Calculated properties

When zinc vanadium nitride (Zn$_2$VN$_3$) (No. 36) is calculated with r²SCAN, the volume is 11.5 Å³ per atom.